| formula | case | method | Cr–Cl Wiberg BO | lowest Cr–H2O bond order (Wiberg) | maximum chromium–water bond order (Wiberg) |
|---|---|---|---|---|---|
| [CrCl2(H2O)4]+ in aqueous media | octahedral, quartet | ωB97M-V/SMD//B3LYP-D4 with no outer waters | 0.56 | 0.33 | 0.34 |